Task: estimate the r2SCAN meta-GGA result for zeta-Ta<sub>4</sub>C<sub>3</sub>.
Answer: λ⟨ω²⟩ (r2SCAN) 513 meV² and logarithmic average phonon frequency ω<sub>log</sub> in r2SCAN 24.1 meV

Task: estimate the r²SCAN+rVV10 result for the (11-20) surface of Rb3TeSe2 in P-62m.
Answer: surface energy per unit area 0.26 J/m²